Simulation summary

[r2SCAN+rVV10 with HSE06 band edges] GeAsSe (space group Pnna, no. 52), Te_{Se} defect, using elemental reference phases for the atomic chemical potentials (remark: not checked against measurements): formation energy with the Fermi level at midgap = 0.55 eV, preferred defect charge q with the electron chemical potential at mid-gap = 0.00 e
[rev-vdW-DF2 with HSE06 band edges] Al2SbAs (space group P-4m2), interstitial N, an ordered alloy, with the pure elements as reservoirs (remark: a lower state may be missing; not checked against measurements): formation energy with the Fermi level at midgap = 1.05 eV, preferred defect charge q with the electron chemical potential at mid-gap = 0.00 e
[rev-vdW-DF2 with HSE06 band edges] Ge4Se3S (space group P-1, no. 2), Cd_{Ge} defect, ordered alloy, Wyckoff position 2i, coordination 1 S + 2 Se, d_avg = 2.53 Å, Δμ = 0 relative to the pure elements (remark: not checked against measurements): formation energy with the Fermi level at midgap = 0.02 eV, preferred defect charge q with the electron chemical potential at mid-gap = 0.00 e
[r2SCAN with HSE06 band edges] ZrSiO4 (space group I41/amd, no. 141), F_{i} defect, using elemental reference phases for the atomic chemical potentials (remark: a lower state may be missing; not checked against measurements): formation energy with the Fermi level at midgap = -0.13 eV, preferred defect charge q with the electron chemical potential at mid-gap = -1 e